When cubic TiFeRuSn [F$\bar{4}$3m, #216] is calculated with DFT-r2SCAN, the formation energy relative to the convex hull is 83 meV per atom, the cohesive energy per atom is 5.06 eV/atom, the density is 9.20 g/cm^3 and the formation energy with SOC is -0.335 eV/atom.
When monoclinic KAgScCl$_5$ [C2/c, #15] is calculated with r²SCAN+rVV10 shifted to the HSE06 gap, the long-wavelength refractive index is 1.79, the high-frequency dielectric constant is 3.19, the optical constant n at 589 nm is 1.83, the long-wavelength birefringence is 0.049, the optical birefringence at 589 nm is 0.058 and the Abbe no. is 27.